DFT results

With harmonic transition-state theory on r2SCAN+rVV10//rev-vdW-DF2, we obtain for the elementary step HCOOH* → COOH* + H* on F-covered Mo(110) with 7.1 preadsorbed F atoms per nm² (1.12 nm² cell) (remark: the same calculation in rev-vdW-DF2 missed its lab check on clean surfaces' barriers; the barrier may be too high, as the path starts above the reactants' lowest state; the layer rearranges into a higher form than its reference, and a lower one may exist) a log10 of the backward rate constant in s⁻¹ (300 °C, per site at unit coverages) of 8.0.

With harmonic transition-state theory on rev-vdW-DF2, we obtain for the MoSi2(10-11) surface reaction MoOCl4* → MoCl4* + O* (hexagonal crystal structure, Si-terminated slab) (remark: this method missed its lab check on barriers; the surface itself rearranges; it probably has a faster way to split; only an estimate, as no saddle converged; further bonds break past the saddle) a log10 of the backward rate constant in s⁻¹ (300 °C, per site at unit coverages) of 7.3.

With harmonic transition-state theory on optB88-vdW//rev-vdW-DF2, we obtain for the surface reaction CH3OH(ads) + F(ads) → CH3O(ads) + HF(ads) on Ru(0001) (remark: the same calculation in rev-vdW-DF2 missed its lab check on barriers) a log10 of the backward rate constant in s⁻¹ (300 °C, per site at unit coverages) of 11.7.